DFT-HSE06 predicts that YMgPTe [Pnma] has a calculated bandgap of 0.93 eV. DFT-r2SCAN predicts that YIn4N5 [#166] has a calculated bandgap of 0.93 eV.